Simulation summary

Crystal	Symmetry	Case	Theory	Remark	Result
MgYAlSn₂	P3m1	on the lattice of MgYAlGe2	HSE03	-	density of states within about 0.2 eV of the Fermi energy 0.159 states/eV per atom
MnFe₇N₂	I4/mmm	-	r²SCAN	-	ρ 7.072 g/cm3; average nearest-neighbour interatomic distance 2.057 angstrom; a 5.341 angstrom; c-axis length 7.801 angstrom; average distance between Mn and its 2 nearest neighbours 1.962 angstrom; average distance between Fe and its 2 nearest neighbours 2.119 angstrom
Ga₂Al₂Te₃S₃	Cm	-	rVV10	-	Hill-averaged shear modulus G_H 16.21 GPa; E_Hill 41.88 GPa; highest Gamma-point phonon wavenumber of the calculated cell 346.9 cm^-1; ΔE_mix vs. Cmc21 GaAlS₃ and Cmc21 GaAlTe₃ 43.87 meV/atom; Voigt-Reuss-Hill Poisson ratio ν_VRH 0.292
CaBiAsO₆	P312	+0.5% biaxial strain in the (11-20) plane	GGA-PBEsol	-	calculated band gap 1.67 eV
InGa2Al3As6	P3m1	-	PBEsol+SOC	-	mean atomic volume 23.6 Å^3/atom
MgZnO2	R3m	-	rigid-ion Morse (force field)	-	mean atomic volume 11.9 Å^3/atom
Li₂MgZnAs₂	P4̄m2	-	RPA@r2SCAN	-	ΔE_mix vs. F4̄3m LiMgAs and F4̄3m LiZnAs 15.10 meV/atom
Be2SSe	P-4m2	+2% biaxial strain in the (100) plane, other dimensions held	PBEsol0	-	calculated min. direct gap 4.243 eV
SiGeO4	Pnc2	-	r²SCAN	-	mean atomic volume 8.4 Å^3/atom
In₃Al₂N₄Sb	R3m	-	LDA	-	density of states within about 0.2 eV of the Fermi energy 0.126 states/eV per atom
GdNbO₄	I4₁/amd	-	PBE0	without LO-TO splitting	highest-frequency Γ mode without LO–TO splitting 917 cm^-1
Zr₂CoNi	P2₁/m	-	WC	-	density of states within about 0.2 eV of the Fermi energy 0.851 states/eV per atom
ordered Ga₀.₅Al₀.₅P	P2₁/m	-	GGA-PBEsol	-	bulk modulus 78 GPa
TaCuAl	Imma	-	HISS	-	density of states within about 0.2 eV of the Fermi energy 0.379 states/eV per atom
SrCa₂PbTeSe₃	Pm	-	optB88-vdW	-	mean atomic volume 30.2 Å^3/atom
Ca₂LaNbO₆	I4/m	-	MACE-MPA-0 (machine-learned potential)	without LO-TO splitting	highest-frequency Γ mode without LO–TO splitting 776 cm^-1
HfTa₃P₄	Pm3̄m	-	r²SCAN	-	ρ 10.66 g/cm3; average nearest-neighbour interatomic distance 2.543 angstrom; a 5.087 angstrom; average distance from the Ta site to its 6 nearest neighbors 2.543 angstrom
CdI2-type SiS₂	-	+3.6% shear strain between [11-20] and [0001]	r2SCAN+rVV10	-	average nearest-neighbour interatomic distance 2.301 angstrom; minimum first-shell distance around S 2.301 angstrom; longest center-to-vertex distance in the S coordination polyhedron 2.307 angstrom
ZrPt₈	I4/mmm	-	r²SCAN	without LO-TO splitting	highest-frequency Γ mode without LO–TO splitting 206 cm^-1
Mn2Fe2In3Ga	Fmmm	-	GGA-PBEsol	not the ground state	net spin moment 1.25 μB per atom
CuZn₂AlTe₄	I4̄2m	-	MACE-MPA-0 (machine-learned potential)	-	formation energy -0.43 eV per atom
Zn2HgAsI3	Pm	-	GGA-PBEsol	-	mean atomic volume 33.4 Å^3/atom
KTlPb₂Cl₆	R3	+3% biaxial strain in the (10-10) plane	GGA-PBEsol	without LO-TO splitting	highest-frequency Γ mode without LO–TO splitting 229 cm^-1
Al₆P₅Sb	P3m1	-	revM11	-	calculated min. direct gap 5.622 eV